compound	space group	functional	result
LiMnCrO4	Imma	r²SCAN+U	density 4.30 g/cm³; formation energy with respect to competing phases -32 meV per atom
ZnCo4Fe6Zr	P-4m2, no. 115	GGA-PBE	formation energy -0.07 eV atom⁻¹